Q: What does ωB97M-V//r2SCAN+rVV10 give for tetrakis(dimethylamido)hafnium adsorbed on a full inhibitor layer of butanoic acid (bound by nPrCOOH + OH* → C4H7O2* + H2O; 3.4 per nm²) on non-crystalline SiO2 with 4.1 surface OH groups per square nanometer (cell footprint 1.45 nm²) (remark: not checked against measurements; one patch of a glass that a learned potential made; the slab has a lower form)?
A: The adsorption energy of the intact molecule, negative when bound is -0.97 eV.

Q: What does rev-vdW-DF2//r2SCAN+rVV10 give for HfCl4 adsorbed on a full inhibitor layer of butanethiol (bound by BuSH → C4H9S* + ½ H2; 5.7 per nm²), less one molecule per cell, on bare (0001) face of ruthenium (cell footprint 1.57 nm²) (remark: not checked against measurements)?
A: The adsorption energy of the intact molecule, negative when bound is -0.37 eV.